{"compound": "hydroxylated m-HfO2(-111) (2.3 terminal OH and 2.3 μ-OH per nm²)", "system": "band of the bend of OH bonded to two Hf (the 3rd highest in wavenumber of 5 such; one mode per cell) at the reacting site after the step O-H* + HfCl4 → O-HfCl3* + HCl, 1.3 nm² supercell", "method": "DFT-PBEsol", "remark": "not checked against measurements; the product may have lower forms; rough, from few k-points", "infrared intensity per cell, sum of the two in-plane polarizations [km/mol]": 230}
{"compound": "an O vacancy near the interface of amorphous Al2O3 on amorphous SiO2", "system": "2.1 Å into the amorphous Al2O3 from interface 1, at a site bonded to 3 Al", "method": "hybrid DFT (HSE06)", "remark": "one site in one model; an unsure charge correction; a lower structure may be missing; this method missed its lab check", "effective correlation energy U for defect charge q = +1 [eV]": -1.02}
{"compound": "wurtzite AlN with 25% In on the cation sublattice", "system": "zero stress, single Al36In12N48 SQS, monodomain state", "method": "DFT-PBEsol", "remark": "not checked against measurements", "stress-form piezoelectric constant (e33) [C m⁻²]": 1.37, "stress-form piezoelectric constant (e31) [C m⁻²]": -0.61, "stress-form piezoelectric constant (e15) [C m⁻²]": -0.39, "effective piezoelectric stress coefficient e31,f of a clamped film [C m⁻²]": -1.05}
{"compound": "Rh(CH2CHCH2)* + H* -> Rh* + CH3CHCH2* on rhodium(211)", "method": "r²SCAN+rVV10//rev-vdW-DF2", "remark": "the same calculation in rev-vdW-DF2 missed its lab check; the slab's lower magnetic state isn't used", "reaction barrier referenced to the separately adsorbed reactants [eV]": 0.73}
{"compound": "isolated palladium adatom at an A step on Pd(111)", "method": "r²SCAN+rVV10", "remark": "the slab's magnetism may be an artefact", "energy at the lower step edge relative to the terrace [eV]": -0.825}
{"compound": "zinc-blende GaAs", "space_group": "F-43m", "system": "N on As's site next to a vacancy of As, in its lowest form at each charge", "method": "hybrid DFT (HSE06)", "remark": "an unsure charge correction", "relaxation volume at charge +3, Fermi level at the top of the valence band [Å3]": -4.4, "Ω_rel for q = +3 with EF at the conduction-band minimum [Å3]": 52.3}
{"compound": "surface reaction BHF2_ads → BHF_ads + F_ads on single-crystal Mo(111)", "method": "harmonic transition-state theory on RPBE//rev-vdW-DF2", "lg(k_fwd/s⁻¹) at 200 °C": 8.9, "lg(k_fwd/s⁻¹) at 300 °C": 9.6, "lg(k_fwd/s⁻¹) at 400 °C": 10.1, "log10 of the reverse rate constant in s⁻¹ at 300 °C, per site at unit coverages": 5.1, "log10 of the reaction probability per gas-surface collision at 300 °C": -2.0}
{"compound": "lithium- and hafnium-codoped wurtzite GaN, with 4.17% and 8.33% of cation sites occupied, respectively", "system": "zero external stress, random alloy modelled by one Ga42Hf4Li2N48 SQS", "method": "DFT (LDA)", "remark": "the same calculation in r2SCAN+rVV10 missed its lab check", "ε∞ (E ⊥ c)": 5.87, "ion-clamped dielectric constant parallel to c": 6.07}
{"compound": "amorphous SiO2 with 4.1 OH per nm²", "system": "(cyclopentadienyl)trimethoxohafnium adsorbed on a full inhibitor layer of bis(dimethylamino)dimethylsilane (bound by SiMe2(NMe2)2 + H* → SiC4H12N* + C2H7N; 2.1 per nm²), less one molecule per cell,, 1.45 nm² cell", "method": "ωB97M-V//r²SCAN+rVV10", "remark": "not checked against measurements; one patch of a glass that a learned potential made; the reference layer relaxed to a lower form; the slab has a lower form", "non-dissociative adsorption energy (negative if bound) [eV]": -0.98}
{"compound": "F interstitial in amorphous Ga-Zn-O (Ga:Zn = 2:1)", "system": "site where it relaxes to a fluoride ion in charge state -1, F coordinated to two Ga atoms at 1.84 and 2.22 Å, EF at the CBM, relative to ½F2", "method": "DD-PBE0", "remark": "a learned potential made the glass; not checked against measurements; one site in one model", "formation energy of the defect in the -1 charge state [eV]": -3.94}
{"compound": "amorphous InGaZnO4 (cooled at 3 K/ps)", "system": "O atom (bonded to 1 Ga and 3 Zn; 3.51 Å from the defect) at an O vacancy (charge +2; the missing O was bonded to 1 In, 1 Ga and 1 Zn; nearest metals Zn at 2.2 Å, Ga at 2.5 Å, In at 2.7 Å, Ga at 3.2 Å and In at 3.4 Å)", "method": "LAK on r²SCAN geometries", "remark": "such values missed their lab check; a learned potential made the glass", "¹⁷O quadrupolar coupling constant C_Q [MHz]": 1.35}
{"compound": "SiO2 on unstrained Si0.75Ge0.25(001)", "system": "O atom (bonded to 2 Si at 1.61 to 1.62 Å with an angle of 158°; 0.2 Å into the Si0.75Ge0.25 from the interface) in a stack", "method": "HSE06 ΔSCF", "remark": "atoms' shifts narrowly missed their lab check; one small model of the interface; the alloy is an ordered stand-in; includes this model's interface dipole", "O 1s core-level shift with respect to the mean binding energy in the a-SiO2 interior [eV]": -1.38}